DFT results

When PbBaF6 [R-3m, rhombohedral] is calculated with WC, the lowest optical phonon frequency at Γ (imaginary shown as negative) is -38.90 cm^-1.